formula & space group & case & theory & remark & result \\
\hline
ordered In$_{0.875}$Ga$_{0.125}$As & No. 119 & substitutional Te impurity at the As site (TeAs) (next to 4 In), 1/16 substitution & MS1 & doubtful: it includes the strain energy of another functional's geometry & ΔE$_{sub}$ 0.4 eV \\
LaGaOSe$_2$ & No. 29 & neutral vacancy on the O sublattice (VO), 40-atom host supercell & evGW0@r²SCAN & doubtful & calculated maximum bandgap in the neighbourhood of the Fermi energy 1.170 eV \\